{"compound": "fcc Cu Σ5(210)[001] STGB (W on a host site at the boundary)", "system": "uniaxial tensile strain along the GB normal at 0 K with fixed transverse dimensions, one tungsten atom per 0.14 nm² of GB, bicrystal of 30 sites, 3.6 Å wide at its narrowest, 12 Å between GBs", "method": "r2SCAN", "remark": "not checked against measurements; usually a few % past an instability", "ideal tensile strength (the highest normal stress) [GPa]": 22.1}
{"compound": "BAs (F-43m) with Zn on 3.12% of the B sites (1.1×10²¹ cm⁻³)", "system": "periodic array of neutral dopants, at the undoped r2SCAN lattice", "method": "r2SCAN", "remark": "not checked against measurements", "mean linear lattice strain if the cell were freed [%]": 0.540, "linear lattice strain per dopant density [Å³]": 4.73, "theoretical change in the band gap from the dopants' lattice strain alone [eV]": 0.017}
{"compound": "adsorbate-free Ir(111)", "system": "reaction Et* → CH2=CH2* + H* (ligand's decomposition on a metal; following C2H6 → Et* + H), in-plane supercell area 1.02 nm²", "method": "r2SCAN+rVV10", "remark": "not checked against measurements", "reaction energy [eV]": -0.05, "reaction energy (to the product, at the best site found) [eV]": -0.26}
{"compound": "a-Ga-Zn-O (cation ratio Ga:Zn = 1:2)", "system": "O atom (neighbours Zn at 1.81 Å (which has 3 O), Ga at 1.86 Å (4 O), Zn at 1.99 Å (4 O); 2.44 Å from the defect) at an O vacancy (charge +2; the missing O was bonded to 1 Ga and 3 Zn; nearest metals Ga at 2.1 Å, Zn at 2.4 Å, Zn at 2.4 Å, Zn at 2.6 Å and Zn at 3.3 Å), broadening width 1 eV, energies corrected to reproduce the experimental peak in ZnO", "method": "LAK with a full core hole on r2SCAN geometries", "remark": "not checked against measurements; a learned potential made the glass; includes a lasting rearrangement of the glass", "peak cross-section of the O K-edge absorption (1st of 3 peaks) [Mb]": 0.98, "peak cross-section of the O K-edge absorption (2nd of 3 peaks) [Mb]": 0.40, "peak cross-section of the O K-edge absorption (3rd of 3 peaks) [Mb]": 0.33}